DFT results

Within DFT-r2SCAN, a H–C defect pair (Hᵢ–Cᵢ) in diamond cubic silicon [Fd3̄m] (defect charge +1, Cs point symmetry) is found to have a C–H bond length at the defect (64-site supercell, single k-point) of 1.097 Å and a total spin magnetic moment of 0 Bohr magnetons.

A H–C defect pair (Hᵢ–C_O) in alpha-quartz silicon dioxide (charge state -1, C1 symmetry) was studied in DFT-r2SCAN, where its C-H bond distance at the defect site equals 1.085 Å and its total spin magnetic moment equals 0 Bohr magnetons.

A C atom (in CHF3, which has no bond to the surface; bonded to H and 3 F) of reacted CF3 (turned into CHF3 (with H from the slab, with no bond to the surface)) on ruthenium (0001) bearing a complete H adlayer in the fcc positions (0.99 nm⁻² coverage) was studied in r2SCAN+rVV10 (remark: other products may be lower), where its d_C-H equals 1.09 Å, its smallest bonded C–F distance equals 1.33 Å, its C-F bond length (max) equals 1.34 Å and its z coordinate relative to the highest non-hydrogen atom of the slab without adsorbate equals 3.6 Å.

A C atom (in C5H13O2Si; bonded to 2 H and 2 C) of reacted Si(nPr)(OMe)3 (split into C5H13O2Si (on Mo) and CH3O (on Mo)) on uncovered (110) face of molybdenum (0.65 nm⁻² coverage) was studied in r2SCAN+rVV10 (remark: other products may be lower), where its d_C-H equals 1.10 Å, its lower end of the C–C bond-length range equals 1.52 Å, its largest bond length d(C–C) equals 1.53 Å and its z coordinate relative to the highest non-hydrogen atom of the slab without adsorbate equals 3.5 Å.

A C atom (in C9H21O3Ti; bonded to H, O and 2 C; one of 3 alike) of the adsorbed product of the step O-H* + Ti(OiPr)4 → O-Ti(OiPr)3* + iPrOH on hydroxylated α-Al₂O₃(0001) termination with 15.3 μ-OH/nm² (0.73 nm⁻² coverage) was studied in r2SCAN+rVV10 (remark: the product may have lower forms), where its d_C-H equals 1.10 Å, its d_C-O equals 1.42 Å, its C-C bond distance equals 1.52 Å and its z coordinate relative to the highest non-hydrogen atom of the slab without adsorbate equals 3.3 Å.

A C atom (bonded to 3 H and In; one of 3 alike) of intact adsorbed InMe3 on a-Si₃N₄ surface at coverages of 4.3 nm⁻² for NH₂ and 4.3 nm⁻² for NH (0.86 nm⁻² coverage) was studied in r2SCAN+rVV10 (remark: one small patch, and a learned potential made the glass; the surface is metastable, as it has a lower form; at best metastable, as a reacted form is lower), where its d_C-H equals 1.09 Å, its d_C-In equals 2.19 Å and its z coordinate relative to the highest non-hydrogen atom of the slab without adsorbate equals 0.2 Å.

A C atom (bonded to H and 2 C; one of 5 alike) of intact adsorbed aniline on bare Ge(100), with buckled dimers (p(2×2)) (coverage 0.78 per nm²) was studied in r2SCAN+rVV10, where its d_C-H equals 1.08 Å, its C-C bond distance equals 1.39 Å and its z coordinate relative to the highest non-hydrogen atom of the slab without adsorbate equals 2.0 Å.

A C atom (bonded to H, C and N, and to Co of the surface; one of 2 alike) of intact adsorbed pyrrole on uncovered (0001) face of cobalt (1.19 nm⁻² coverage) was studied in r2SCAN+rVV10, where its d_C-H equals 1.08 Å, its C-C bond distance equals 1.43 Å, its d_C-N equals 1.44 Å, its C–Co(surf) bond length equals 2.08 Å and its z coordinate relative to the highest non-hydrogen atom of the slab without adsorbate equals 2.0 Å.

Within r2SCAN+rVV10, a C atom (bonded to H and 2 C, and to Ta of the surface) of intact adsorbed acetylacetone (enol) on clean c-TaN(100) with a distorted structure (0.65 nm⁻² coverage) (remark: the thin slab distorts; the surface is metastable, as it has a lower form; at best metastable, as a reacted form is lower) is found to have a d_C-H of 1.09 Å, a lower end of the C–C bond-length range of 1.38 Å, a largest bond length d(C–C) of 1.49 Å, a C–Ta(surf) bond length of 2.78 Å and a z coordinate relative to the highest non-hydrogen atom of the slab without adsorbate of 1.8 Å.

Within r2SCAN+rVV10, a C atom (bonded to 3 H and N; one of 2 alike) of intact adsorbed SiMe3(NMe2) on amorphous HfO2 with 6.7 F per nm² (coverage 0.84 per nm²) (remark: one small patch, and a learned potential made the glass; the surface is metastable, as it has a lower form) is found to have a d_C-H of 1.09 Å, a d_C-N of 1.49 Å and a z coordinate relative to the highest non-hydrogen atom of the slab without adsorbate of -0.5 Å.

A C atom (in C3H10NSi; bonded to 3 H and Si; one of 3 alike) of reacted SiMe3(NHSiMe3) (split into C3H9Si (on O) and C3H10NSi (on Zr)) on bare monoclinic ZrO2(-111) (coverage 0.75 per nm²) was studied in r2SCAN+rVV10 (remark: other products may be lower), where its d_C-H equals 1.09 Å, its d_C-Si equals 1.87 Å and its z coordinate relative to the highest non-hydrogen atom of the slab without adsorbate equals 3.6 Å.

Within r2SCAN+rVV10, a C atom (bonded to 2 H and 2 C; one of 4 alike) of intact adsorbed HexSH on bare TiN(100) surface (0.86 nm⁻² coverage) is found to have a d_C-H of 1.10 Å, a C-C bond distance of 1.52 Å and a z coordinate relative to the highest non-hydrogen atom of the slab without adsorbate of 3.4 Å.

A C atom (bonded to H and 2 C; one of 3 alike) of intact adsorbed pyridine on amorphous InGaZnO₄ with 6.9 OH groups/nm² (0.86 nm⁻² coverage) was studied in r2SCAN+rVV10 (remark: one small patch, and a learned potential made the glass; the surface is metastable, as it has a lower form; a bond of the surface opens), where its d_C-H equals 1.08 Å, its lower end of the C–C bond-length range equals 1.38 Å, its largest bond length d(C–C) equals 1.39 Å and its z coordinate relative to the highest non-hydrogen atom of the slab without adsorbate equals 1.9 Å.

A C atom (bonded to H, 2 C and Co; one of 5 alike) of intact adsorbed CoCp(CO)2 on bare Ir(111) (coverage 0.98 per nm²) was studied in r2SCAN+rVV10 (remark: partly dissociated, with a bond stretched by over 18%; at best metastable, as a reacted form is lower), where its d_C-H equals 1.08 Å, its C-C bond distance equals 1.42 Å, its d_C-Co equals 2.05 Å and its z coordinate relative to the highest non-hydrogen atom of the slab without adsorbate equals 3.9 Å.

A C atom (bonded to H, C and N; the higher in binding energy of 2 such) of gaseous imidazole (isolated-molecule calculation) was studied in r2SCAN+rVV10, where its d_C-H equals 1.08 Å, its C-C bond distance equals 1.37 Å and its d_C-N equals 1.37 Å.